WC gives Mg2 O3 Zn1 (P-3m1) (biaxial ε∥ = +1%, (11-20) plane) a hole effective mass mh* harmonically averaged over directions of 1.067 m_0.